Computed values

Task: estimate the transition-state theory on HSE06-D3(BJ)//r2SCAN+rVV10 (no better than guessing on published processes) result for the initial uptake of bis(cyclopentadienyl)dihydridomolybdenum with no inhibitor on amorphous WO$_3$ slab model of tungsten native oxide with 4.1 OH/nm² relative to an amorphous SiO$_2$ slab with 4.1 OH/nm² (precursor partial pressure 10 Pa) (remark: r2SCAN+rVV10 missed its lab check on sticking probabilities; first steps on ideal surfaces, not a film's selectivity; one patch of a glass that a learned potential made; the slab has a lower form; this approach missed its lab check on selectivity; uptake on SiO2 may be too high).
Answer: orders of magnitude in uptake-rate ratio, oxidized W over SiO$_2$, at 350 °C 2.1

Task: estimate the r2SCAN result for As substituting for Si at the coincidence interface of tetragonal MoSi2(110) with Si-terminated 3C-SiC(111) (substituting for Si 1.0 Å from the interface plane, one solute atom per 0.71 nm², matched at 4:9 surface cells, rotated by 0.1°, SiC strained by -2% and -2.3%) (remark: not checked against measurements; an idealized interface, with no sites tried inside the SiC).
Answer: energy change on moving the solute from a substitutional site in bulk MoSi$_2$ to the segregation site -0.82 eV

Q: What does RPBE on rescaled PBEsol geometries give for the A step (close-packed, with a square microfacet) on the (111) surface of Rh [Fm-3m] (unreconstructed, one layer high) (remark: the same calculation in r2SCAN+rVV10 missed its lab check)?
A: The step energy ratio β/β_B (per unit length, B = close-packed step with a triangular microfacet) is 1.11 and the step formation energy β per unit length extrapolated to infinite terrace width from 6.2–13.1 Å wide terraces is 161.7 meV/Å.

Task: estimate the harmonic transition-state theory on r2SCAN+rVV10//rev-vdW-DF2 result for the CHNH$_2$* → NH$_2$* + CH* step on Si-terminated RhSi(011), MnP prototype, with b < a < c (remark: the same calculation in rev-vdW-DF2 missed its lab check on barriers).
Answer: log10 of the forward rate coefficient in s⁻¹ at 200 °C 3.6, log10 of the forward rate coefficient in s⁻¹ at 300 °C 5.1, log10 of the forward rate coefficient in s⁻¹ at 400 °C 6.2 and base-10 logarithm of the per-site reverse rate constant in s⁻¹ at 300 °C and unit coverages 2.4